1. tetragonal C4 Ge1 Si4 Sn1 (I-4, No. 82): HSE06 calculated band gap 1.74 eV
2. monoclinic ordered Ta0.5Nb0.5C (C2/m, No. 12): r2SCAN mean distance from the C site to its 4 nearest neighbours 2.153 Å
3. orthorhombic Cu2 Gd1 (Imma, No. 74), (001) in-plane biaxial strain of +3%, no out-of-plane cell relaxation: PBEsol net magnetic moment 2.39 μB/atom
4. tetragonal Na2 O1 (P42/mnm, No. 136): r2SCAN (remark: doubtful) hole mass (harmonic mean over directions) 2.252 m_e
5. kesterite-type Cu2ZnSnS4: HSE06 calculated band gap 1.48 eV
6. orthorhombic Pb2 Rh6 Sn1 Ti3 (Immm, No. 71): HSE06 calculated band gap 0.00 eV
7. Pd3Au3In2 (Pmmm): MACE-MPA-0 (machine-learned potential) formation energy -0.36 eV/atom
8. Pt3Zn4 (R-3m): SevenNet-l3i5 (machine-learned potential) bulk modulus 143 GPa
9. Cr2Hf2C3 (R3m): AM05 (remark: doubtful: the average over energy may be far from the value at the Fermi level itself, and can even change the other way) density of states within about 0.2 eV of the Fermi level 0.297 states/eV per atom
10. cubic Ga1 Hf1 Ir2 (Fm-3m, No. 225): HSE06 (remark: doubtful: the cell is unstable against strain in DFT) elastic constant C11 -90.95 GPa, elastic constant C12 399.0 GPa, elastic constant C44 77.71 GPa
11. trigonal Al1 C2 Ta2 Ti3 (P3m1, No. 156), lattice parameters set to Zr3Ta2AlC2 values: HSE06 net magnetic moment 0.12 μB/atom
12. tetragonal Co8 Ge4 Li3 Zn1 (I4/mmm, No. 139): r2SCAN elastic constant C33 188.2 GPa, elastic constant C44 103.1 GPa, Poisson's ratio (Hill average) 0.233, longitudinal speed of sound in a polycrystal 5.669 km/s, transverse speed of sound in a polycrystal 3.344 km/s, elastic Debye temperature 493.4 K
13. Ba2In2O5 (Ima2), +1% biaxial strain in the (001) plane, other dimensions held: PBEsol mean electron effective mass 0.24 m_e
14. MgHgTe2 (Pmn21): HSE06 density 5.775 g/cm³, mean distance to the nearest neighbour 2.807 Å
15. Sc6Bi2SbS3 (C2/m): HSE06 density of states within about 0.4 eV of the Fermi level 0.383 states/eV per atom
16. fcc Co, UUDD spin arrangement: r2SCAN net magnetic moment 0.00 μB/atom; vs measured: Co (close-packed cubic, Fm-3m): saturation moment per atom 1.7 μB